At the PBEsol level, the (10-10) anti-CdI2-type Ta$_2$C surface (13.4 Å film) shows a DOS within ~0.2 eV of E$_F$ of 0.645 states/eV per atom.
According to PBEsol+D3(BJ), the (11-20) alpha-LiAlO$_2$ surface (7.1 Å film) has a theoretical E$_g$^dir of 3.288 eV.